LaPS [Pnma], Sb substituting for P, 1 in 8
functional: PBEsol+D3
theoretical gap between filled and empty levels: 0.124 eV

Al3In3N4As2 [#8]
functional: DFT (PBEsol)
density of states within about 0.4 eV of the Fermi level: 0.116 states/eV per atom

Rh3GeBi2(1 0 0) surface [#36], 11.6-Å-thick slab
functional: HISS
work function: 4.6 eV

Zr2Hf3S9Te, Bi on the S site (site 3 of 9) in a sheet, on 1 of 18 sublattice sites
functional: hybrid DFT (HSE06)
theoretical widest gap near the Fermi level: 0.205 eV
theoretical gap between filled and empty levels: 0.000 eV